Calculated properties

Task: estimate the r2SCAN result for Mg on Al's site next to a vacancy of Al in wurtzite AlN (P63mc) (net spin 3 μB at charge -1 and 2 μB at charge -2) (remark: the spin is unsure; the pair isn't bound at some charges; such barriers missed their lab check, and real ones can be far lower).
Answer: non-radiative hole-capture barrier by Marcus theory, starting from charge state -2 0.81 eV

Q: What does HSE06 give for the point defect Ru_Ge in cristobalite-like germanium diselenide (I-42d, No. 122) (remark: less sure for a partly filled d or f shell; a lower state may be missing; the host's gap may be too narrow)?
A: The acceptor level (0/-) above E_v is 1.46 eV, the acceptor level (0/-) below E_c is 0.99 eV, the transition level (-/3-) above E_v is 2.08 eV and the transition level (-/3-) below E_c is 0.36 eV.

Task: estimate the r2SCAN+rVV10//rev-vdW-DF2 result for the reaction Ru(chd)(CO)3* → Ru(chd)(CO)2* + CO* on Ru(10-15) precovered with 5.9 O per nm² (1.69 nm² cell, chd: 1,3-cyclohexadiene) (remark: the same calculation in rev-vdW-DF2 missed its lab check on clean surfaces' barriers; the layer rearranges into a higher form than its reference, and a lower one may exist; the search may have missed a lower arrangement of the layer; it binds differently on the clean surface).
Answer: transition-state destabilization relative to the clean surface, both energies referenced to the gas (positive = less stable) 1.75 eV

Q: What does PBEsol on HSE06 geometries give for Al on Hf's site next to Ta on Hf's site in monoclinic HfO2 (P21/c) (charge -1, spin 1/2, about C1 symmetry, nucleus: O with 1 Ta at 2.02 Å and 2 Hf at 2.09 to 2.12 Å, 2.02 Å from the atom with the most spin)?
A: The a_iso(¹⁷O) is 3.39 MHz, the anisotropic part b of the ¹⁷O hyperfine interaction (A∥ = a_iso + 2b) is -2.57 MHz, the nuclear quadrupole coupling constant of ¹⁷O is -1.31 MHz and the ∫(ρ↑ − ρ↓) dV over the atom's Voronoi cell is 0.026 electrons.

Q: What does r2SCAN give for an O atom (bonded to 3 In and 1 Zn; 3.00 Å from the defect) at an O vacancy holding one H (charge -1; as H on metal; the missing O was bonded to 3 In and 1 Zn; nearest metals In at 1.9 Å, In at 2.1 Å, In at 2.6 Å, Zn at 2.7 Å and In at 2.9 Å) in amorphous InZnO_x (In/Zn = 2/1) (remark: not checked against measurements; a learned potential made the glass; it may ionize in a larger cell; metals trap two of the electrons, and in HSE06 such forms are almost never as stable as charge +1; without the cell's charged background, about 0.2 eV higher per unit of positive charge; with the core hole its sign may differ)?
A: The initial-state O 1s core-level binding energy shift relative to the O average in the defect-free film is 0.65 eV and the O 1s binding energy shift without final-state effects, relative to the same atom in the absence of the defect is -0.01 eV.

Q: What does one-shot HSE06 on r2SCAN+rVV10 orbitals and geometries give for a free-standing (100) film of 8 cation layers cut from tetragonal (P42/nmc) Hf0.5Zr0.5O2 (indexed on a 3.6 × 3.6 × 5.2 Å cell, Hf and Zr in alternate planes, with 1 × (O added as a peroxide) on each face per 37 Å² cell) (remark: not checked against measurements; it may have no barrier to the lower form; only metastable; the k-mesh can miss a band edge)?
A: The electron affinity (EA) from the bulk conduction band minimum, higher-vacuum-level face is 1.71 eV and the E_ea relative to the bulk conduction-band edge (face with the lower vacuum energy) is 1.68 eV.

Task: estimate the ωB97M-V/C-PCM//B3LYP-D4 result for H3PO4-mediated Si–O bond hydrolysis in Si(GeH3)3–OH (SiGe cluster model) in water (explicit solvation by 3 further H2O, 1 mol dm⁻³ etchant, by an associative mechanism) (remark: this method missed its lab check).
Answer: relative Gibbs energy of the pre-reactive complex (25 °C, separated reactants as zero) 22.8 kJ/mol, free energy of activation from the separated reactants to the first transition state at 25 °C (Si–O bond formation with 2 hydrogen transfers) 88.4 kJ/mol, ΔG_IM relative to the sum of the isolated reactants (adduct intermediate, T = 25 °C) 83.8 kJ/mol, Gibbs free energy ΔG at 25 °C of the second transition state, involving cleavage of the Si–O bond and 2 hydrogen transfers, referenced to infinitely separated reactants 85.3 kJ/mol and ΔG_PC relative to isolated reactants (T = 25 °C) 29.0 kJ/mol

Task: estimate the ωB97M-V/SMD//B3LYP-D4 result for the first transition state in the aqueous cleavage of the Si-Sb bond of Si(OH)3-SbH2 (a cluster model of antimony-doped silicon) by F⁻ (3 further explicit waters, etchant at 1 mol/L, associative path; at this point: Si-F forms).
Answer: Wiberg bond index of the Si–Sb bond to the leaving group 0.87, IAO atomic charge at the Si centre 1.54 e, IAO partial charge of the leaving antimony atom 0.07 e and Wiberg index for the partially formed Si-F bond 0.22

Task: estimate the DD-PBE0 on r2SCAN geometries result for an extra Ni atom in amorphous Ta3N5 (charge +1, Fermi level at mid-gap, mean over cells' lowest sites) (remark: not checked against measurements; a learned potential made the glass).
Answer: E_sol vs. isolated Ni atom -4.48 eV

Task: estimate the r2SCAN result for Os (osmium) (P63/mmc, No. 194) (pure shear stress on the (0001) plane in the [2-1-10] direction).
Answer: effective elastic constant of the slowest sound wave at shear strain γ = 7% 206.6 GPa

Task: estimate the PBE0-D3(BJ)/SMD//B3LYP-D4 result for the aqueous cleavage of the Si-Ge bond of SiH2(OH)-GeH3 (a cluster model of SiGe) by water (helped by H3PO4) (3 further explicit waters, etchant at 1 mol/L, direct path with no adduct) (remark: this method missed its lab check; in ωB97M-V/SMD it lies below a neighboring minimum, so is no barrier from that side).
Answer: ΔG of TS2 vs. separated reactants (H transfer, 25 °C) 61.8 kJ/mol

Task: estimate the RPBE//rev-vdW-DF2 result for dissociation of adsorbed cyclo[CH2CH2CH2CH2CH2CH2] into adsorbed cyclo[CH2CH2CH2CH2CH2CH] and adsorbed H on the Mo/Si-terminated tetragonal MoSi2(110) slab (remark: the reactant is unbound in this method, so this means little).
Answer: transition-state energy relative to the adsorbed reactant 1.16 eV

Task: estimate the r2SCAN on r2SCAN+rVV10 geometries result for the reaction La-O + CH3OH → La-OCH3 + H-O of one molecule with one La-O bond in La2O3 in non-crystalline form (for one 2.41 Å bond chosen as representative, with 6 O around the La under attack and 4 La around the leaving O, at 95°, 98° and 110° to the bond) (remark: the same calculation in r2SCAN+rVV10 missed its lab check on reaction energies; a learned potential made the glass; other bonds change too; the search is unsure in glasses with a metal; the molecule falls apart with no barrier; the attacked bond doesn't fully break; the search may have missed a lower form).
Answer: net reaction energy E_rxn (reference: molecule in vacuum and empty glass matrix, negative values favorable) 1.08 eV

Task: estimate the PBEsol (partly with r2SCAN force constants) + T-matrix result for the point defect La_Ga in ZnInGaO4 (indium gallium zinc oxide) (R3m, No. 160) (ordered model, charge q = 0) (remark: not checked against measurements; the real, disordered material conducts heat much less well).
Answer: frequency of the lowest phonon-scattering resonance, sharp or broad, determined from scattering phase shifts 1.9 THz

Task: estimate the harmonic transition-state theory on RPBE//rev-vdW-DF2 result for the reaction Hf(N(CH3)2)4* + H* → Hf(N(CH3)2)3* + HN(CH3)2* on Hf/N-terminated HfN(100) (remark: the saddle is only one stage's, and another may be higher; DFT didn't follow the whole path).
Answer: lg(k_rev/s⁻¹) at 300 °C, site-normalised, unit coverages -3.7

Q: What does LAK on r2SCAN geometries give for an O atom (bonded to 2 In and 1 Zn; 3.89 Å from the defect) at an O vacancy holding two H (charge +2; as one H on metal and a hydroxyl; the missing O was bonded to 3 In and 1 Zn; nearest metals In at 2.1 Å, In at 2.2 Å, Zn at 2.7 Å, In at 2.7 Å and Zn at 2.9 Å) in amorphous 3:1:1 indium-gallium-zinc oxide (remark: such values missed their lab check; a learned potential made the glass)?
A: The C_Q(¹⁷O) is 5.48 MHz.